Calculated properties

compound; symmetry; case; theory; remark; result
Mo; Im-3m; ordered Hf-for-Mo substitution (1 per 16 Mo sites), uncharged Mo₁₅Hf ordered cell, symmetry Pm-3m, pulled along [100] under uniaxial stress; DFT (PBEsol); "not checked against measurements; earlier instabilities weren't tested"; "ideal tensile strength (ITS, first local maximum in true stress) 28.1 GPa; engineering tensile strain at peak stress 12.5 %; ideal tensile strength change (σ_alloy − σ_host)/σ_host -6.6 %"
BeTe; F-43m; under uniaxial tension along [111], all other stress components relaxed; DFT (PBEsol); the same calculation in r2SCAN missed its lab check; ideal tensile strength (ITS, first local maximum in true stress) 11.0 GPa
ZnO; P6₃mc; WZ phase, relaxed [0001] tensile test, constant P = −2 GPa, σ and ε referenced to the hydrostatic state; RPBE; not checked against measurements; "ideal tensile strength (ITS, first local maximum in true stress) 14.6 GPa; engineering tensile strain at peak stress 11.2 %"
ZrN; Fm-3m; under uniaxial tension along [110], all other stress components relaxed; RPBE; "the same calculation in r2SCAN missed its lab check; in r2SCAN an instability sets in before the peak"; ideal tensile strength (ITS, first local maximum in true stress) 40.5 GPa
W; Pm-3n; A15 phase, under uniaxial tensile stress along [110]; RPBE; "the same calculation in r2SCAN missed its lab check; in r2SCAN an instability sets in before the peak"; ideal tensile strength (ITS, first local maximum in true stress) 32.7 GPa
SnO₂; P4₂/mnm; rutile-type structure, uniaxial tension along [100], other stresses relaxed; HSE06 on r2SCAN geometries; "the same calculation in r2SCAN missed its lab check; in r2SCAN an instability sets in before the peak"; ideal tensile strength estimated at the r2SCAN peak strain 27.1 GPa
Si; Fd-3m; ordered N-for-Si substitution (1 per 16 Si sites), R3m Si₁₅N cell, zero net charge, [111] tensile loading, transverse and shear stresses relaxed; RPBE; "not checked against measurements; the cell distorts with no load, and only one orientation of that was followed; earlier instabilities weren't tested"; "ideal tensile strength (ITS, first local maximum in true stress) 14.7 GPa; engineering tensile strain at peak stress 17.5 %; ideal tensile strength change (σ_alloy − σ_host)/σ_host -20.1 %"
(221)[1-10] Σ9 symmetric tilt grain boundary in fcc Cu; -; tensile test perpendicular to the GB plane at 0 K with fixed in-plane lattice parameters, 40-site bicrystal 2.5 Å wide at its narrowest, GBs 12 Å apart, E_cut = 450 eV; DFT (r2SCAN); "not checked against measurements; a rearranged structure's, as it gave way in part first, so it may depend much on the loading steps; usually a few % past an instability"; ideal tensile strength σ_max (peak normal stress) 13.9 GPa
AlAs; F-43m; under a constant hydrostatic pressure of 8 GPa, in tension along [100], other stresses relaxed, stress and strain counted from the hydrostatic state; DFT (PBEsol); "not checked against measurements; in r2SCAN an instability sets in before the peak"; "ideal tensile strength (ITS, first local maximum in true stress) 25.5 GPa; engineering tensile strain at peak stress 27.5 %"
CrSi₂; P6₂22; C40 phase, under uniaxial tensile stress along [2-1-10]; HSE06 on r2SCAN geometries; the same calculation in r2SCAN missed its lab check; ideal tensile strength estimated at the r2SCAN peak strain 37.7 GPa
NbC; Fm-3m; under uniaxial tension along [111], all other stress components relaxed; RPBE; "the same calculation in r2SCAN missed its lab check; in r2SCAN an instability sets in before the peak"; ideal tensile strength (ITS, first local maximum in true stress) 73.0 GPa
AlN; F-43m; under uniaxial tension along [100], all other stress components relaxed; DFT (PBEsol); "the same calculation in r2SCAN missed its lab check; in r2SCAN an instability sets in before the peak"; ideal tensile strength (ITS, first local maximum in true stress) 90.6 GPa
TaAl3; I4/mmm; D022 structure, under a constant hydrostatic tension of 2 GPa, in tension along [100], other stresses relaxed, stress and strain counted from the hydrostatic state; DFT (r2SCAN); "not checked against measurements; in r2SCAN an instability sets in before the peak"; "ideal tensile strength (ITS, first local maximum in true stress) 22.6 GPa; engineering tensile strain at peak stress 15 %"
SiO₂; P4₂/mnm; rutile-type structure, uniaxial tension along [100], other stresses relaxed; DFT (PBEsol); "the same calculation in r2SCAN missed its lab check; in r2SCAN an instability sets in before the peak"; ideal tensile strength (ITS, first local maximum in true stress) 34.9 GPa
CdSe; P6₃mc; WZ, [2-1-10] tension, other σij = 0; DFT (PBEsol); the same calculation in r2SCAN missed its lab check; ideal tensile strength (ITS, first local maximum in true stress) 5.08 GPa
substitutional potassium at the Σ7 (321)[-111] symmetric tilt grain boundary of fcc Au; -; GB area per K atom 0.32 nm², pulled perpendicular to the GB at 0 K with Poisson contraction suppressed, GBs spaced 12 Å apart in a 44-site bicrystal of minimum transverse size 5.1 Å; DFT (PBEsol); "not checked against measurements; a rearranged structure's, as it gave way in part first, so it may depend much on the loading steps; less sure, as a step didn't converge; usually a few % past an instability"; ideal tensile strength σ_max (peak normal stress) 7.7 GPa
ZrB₂; P6/mmm; structure type AlB₂, tensile axis ∥ [10-10], other σij = 0; DFT (PBEsol); the same calculation in r2SCAN missed its lab check; ideal tensile strength (ITS, first local maximum in true stress) 34.3 GPa
Ru; P6₃/mmc; ordered Te-for-Ru substitution (1 per 16 Ru sites), P-6m2 Ru₁₅Te cell, zero net charge, [0001] tensile loading, transverse and shear stresses relaxed; DFT (r2SCAN); "not checked against measurements; run without spin, though a magnetic state lies lower at the highest stress; earlier instabilities weren't tested; the pure host has one before its peak"; "ideal tensile strength (ITS, first local maximum in true stress) 33.4 GPa; engineering tensile strain at peak stress 11.2 %; ideal tensile strength change (σ_alloy − σ_host)/σ_host -26.5 %"
GaSb; F-43m; under uniaxial tension along [210], all other stress components relaxed; HSE06 on r2SCAN geometries; "the same calculation in r2SCAN missed its lab check; a rough estimate, from a coarse k-mesh"; ideal tensile strength estimated at the r2SCAN peak strain 10.8 GPa
ZrC; Fm-3m; under uniaxial tension along [100], all other stress components relaxed; RPBE; "the same calculation in r2SCAN missed its lab check; in r2SCAN an instability sets in before the peak"; ideal tensile strength (ITS, first local maximum in true stress) 27.7 GPa
(221)[1-10] Σ9 symmetric tilt grain boundary in fcc Al; -; tensile test perpendicular to the GB plane at 0 K with fixed in-plane lattice parameters, 80-site bicrystal 5.6 Å wide at its narrowest, GBs 14 Å apart, E_cut = 450 eV; DFT (PBEsol); "not checked against measurements; a rearranged structure's, as it gave way in part first, so it may depend much on the loading steps; usually a few % past an instability"; ideal tensile strength σ_max (peak normal stress) 9.3 GPa
Ge; Fd-3m; ordered Se-for-Ge substitution (1 per 16 Ge sites), F-43m Ge₁₅Se cell, zero net charge, [111] tensile loading, transverse and shear stresses relaxed; DFT (PBEsol); "not checked against measurements; earlier instabilities weren't tested"; "ideal tensile strength (ITS, first local maximum in true stress) 9.89 GPa; engineering tensile strain at peak stress 17.5 %; ideal tensile strength change (σ_alloy − σ_host)/σ_host -27.2 %"